Formula, System, Theory, Remark, Result
InGaZnO₄ (R3m) doped with fluorine to 4.9×10²⁰ atoms/cm³ (1% of the oxygen sites), "Ga–Zn layer-segregated crystal, periodically repeated neutral dopant, 3m-symmetric site next to 1 Ga and 3 Zn, fixed undoped r2SCAN cell, no spin–orbit coupling", LAK on r2SCAN geometries, "not checked against measurements; another form is close in energy, and other methods may prefer it", "ratio of doped to pristine band group velocity at the Fermi level, with supercell folding corrected for 1; retained spectral weight (unfolded band, Fermi surface) 99 %; site-projected band weight on F (Fermi surface) 0.2 %; host band weight on the substitution site before doping (at the Fermi surface) 0.4 %"
Zn2SnO4 (P4122) with Hf on 3.12% of the Zn sites (7.7×10²⁰ cm⁻³), "periodic array of neutral dopants, site beside 6 O, at the undoped r2SCAN lattice, no spin-orbit coupling", TASK on r2SCAN geometries, not checked against measurements, "ratio of doped to pristine band group velocity at the Fermi level, with supercell folding corrected for 0.99; retained spectral weight (unfolded band, Fermi surface) 98 %; site-projected band weight on Hf (Fermi surface) 0.6 %; host band weight on the substitution site before doping (at the Fermi surface) 0.5 %"
"orthorhombic MgZnO₂ (Pmc2₁) doped with In at 3.12% of the Zn sites, i.e. 6.6×10²⁰ In per cm³", "long-range-ordered alloy, regularly spaced neutral dopants, constrained to the pristine r2SCAN cell, no SO coupling", r2SCAN, not checked against measurements, "ratio of doped to pristine band group velocity at the Fermi level, with supercell folding corrected for 0.96; retained spectral weight (unfolded band, Fermi surface) 83 %; site-projected band weight on In (Fermi surface) 14 %; host band weight on the substitution site before doping (at the Fermi surface) 1.0 %"
cubic SrTiO3 (Pm-3m) with Zr on 6.25% of the Ti sites (1.0×10²¹ cm⁻³), "periodic array of neutral dopants, at the undoped r2SCAN lattice, no spin-orbit coupling", TASK on r2SCAN geometries, not checked against measurements; forms that distort the whole host were lower, "conduction band velocity normalized to the undoped band's at the level one electron per dopant would reach (corrected for the dopant array's band folding) 1; conduction-band unfolding weight at the nominal Fermi energy for one electron per impurity 78 %; contribution of zirconium orbitals to the conduction band at the hypothetical Fermi surface for one electron per dopant 1.4 %; projection of the pristine host conduction band onto the atom the dopant replaces, at the Fermi energy assuming one electron per dopant 6.1 %"
3C polytype of SiC (F-43m) with lead substituting for 6.25% of the carbon at a dopant density of 3.0×10²¹ cm⁻³, "periodic dopants in charge state q = 0, undoped lattice parameters from r2SCAN, w/o SOC", r2SCAN, not checked against measurements; the doped cell is a semimetal, "conduction band velocity normalized to the undoped band's at the level one electron per dopant would reach (corrected for the dopant array's band folding) 1.03; conduction-band unfolding weight at the nominal Fermi energy for one electron per impurity 71 %; contribution of lead orbitals to the conduction band at the hypothetical Fermi surface for one electron per dopant 9.8 %; projection of the pristine host conduction band onto the atom the dopant replaces, at the Fermi energy assuming one electron per dopant 1.5 %"
BN in the cubic F-43m structure with 6.25% of the B atoms replaced by Mg (5.3×10²¹ cm⁻³), "periodic dopants in charge state q = 0, undoped lattice parameters from r2SCAN, w/o SOC", HSE06 on r2SCAN geometries, "not checked against measurements; the band is ill-defined at some k-points; the mass is rough, as the band is strongly mixed", "ratio of doped to pristine band group velocity at the Fermi level, with supercell folding corrected for 0.74"
Zn₂SnO₄ (P₄₁₂₂) with 6.25% Hf substitution for Zn (1.5×10²¹ cm⁻³), "uncharged dopants in a regular array, each next to 6 oxygen atoms, r2SCAN lattice as before doping, point symmetry 2 at the dopant, SOC ignored", LAK on r2SCAN geometries, "not checked against measurements; another form is close in energy, and other methods may prefer it", "ratio of doped to pristine band group velocity at the Fermi level, with supercell folding corrected for 0.93; retained spectral weight (unfolded band, Fermi surface) 96 %; site-projected band weight on Hf (Fermi surface) 1.8 %; host band weight on the substitution site before doping (at the Fermi surface) 0.9 %"
"S-doped InAlP₂ (P4̅m2), 6.25% S_P, 1.4×10²¹ cm⁻³", "long-range-ordered alloy, regularly spaced neutral dopants, constrained to the pristine r2SCAN cell, no SO coupling", HSE06 on r2SCAN geometries, not checked against measurements, "ratio of doped to pristine band group velocity at the Fermi level, with supercell folding corrected for 1.04; retained spectral weight (unfolded band, Fermi surface) 90 %; site-projected band weight on S (Fermi surface) 4.6 %; host band weight on the substitution site before doping (at the Fermi surface) 2.2 %"
"GaSb:Cd (F-43m, N_Cd = 2.7×10²⁰ cm⁻³, 1.56% of Ga sites)", "periodic dopant array, charge state q = 0, cell fixed to the undoped r2SCAN+rVV10 lattice, no SOC", TASK on r2SCAN geometries, not checked against measurements, "ratio of doped to pristine band group velocity at the Fermi level, with supercell folding corrected for 0.97; retained spectral weight (unfolded band, Fermi surface) 92 %; site-projected band weight on Cd (Fermi surface) 1.5 %; host band weight on the substitution site before doping (at the Fermi surface) 0.3 %"
AlSb (F-43m) with Cd on 6.25% of the Al sites (1.1×10²¹ cm⁻³), "periodic array of neutral dopants, at the undoped r2SCAN+rVV10 lattice, no spin-orbit coupling", TASK on r2SCAN geometries, not checked against measurements, "ratio of doped to pristine band group velocity at the Fermi level, with supercell folding corrected for 0.98; retained spectral weight (unfolded band, Fermi surface) 72 %; site-projected band weight on Cd (Fermi surface) 5.0 %; host band weight on the substitution site before doping (at the Fermi surface) 0.8 %"
"B-doped AlN (P63mc, 2.78% of Al sites substituted, 1.3×10²¹ cm⁻³)", "periodic dopants in charge state q = 0, undoped lattice parameters from r2SCAN, w/o SOC", LAK on r2SCAN geometries, not checked against measurements, "conduction band velocity normalized to the undoped band's at the level one electron per dopant would reach (corrected for the dopant array's band folding) 0.89; conduction-band unfolding weight at the nominal Fermi energy for one electron per impurity 80 %; contribution of boron orbitals to the conduction band at the hypothetical Fermi surface for one electron per dopant 5.7 %; projection of the pristine host conduction band onto the atom the dopant replaces, at the Fermi energy assuming one electron per dopant 1.9 %"
bismuth-doped Si₃Ge (P-4m2) containing 3.8×10²⁰ cm⁻³ of substitutional Bi_Si (1.04% of that sublattice), "chemically ordered alloy, neutral supercell dopants, site coordinated by 2 Si + 2 Ge, host r2SCAN lattice constants, mm2 site symmetry, SOC neglected", HSE06 on r2SCAN geometries, "not checked against measurements; another form is close in energy, and other methods may prefer it", "ratio of doped to pristine band group velocity at the Fermi level, with supercell folding corrected for 0.97; retained spectral weight (unfolded band, Fermi surface) 93 %; site-projected band weight on Bi (Fermi surface) 3.3 %; host band weight on the substitution site before doping (at the Fermi surface) 0.7 %"